Calculated properties

Crystal, Space group, System, Method, Remark, Result
NbAl2Mn3, P4/mmm, on the lattice of HfAl2Mn3, hybrid DFT (HSE06), -, density of electronic states g(E) within roughly 0.2 eV on either side of the Fermi level 0.403 states/eV per atom; spin polarization near EF -25.00 %; largest atomic spin magnetic moment 4.265 Bohr magnetons
Sr2AgCuS4, "C2/m, No. 12", -, optB86b-vdW, doubtful: the gap is so narrow that the bands may be crossed or inverted, computed lowest direct band-gap energy E_dir 0.581 eV
TaAu6Al, P4/mmm, on the lattice of TaPt6Al, hybrid DFT (HSE06), without LO-TO splitting, top zone-centre optical mode 264 cm⁻¹
SrWF6, "P312, No. 149", -, DFT (r2SCAN), without LO-TO splitting, top zone-centre optical mode 628 cm⁻¹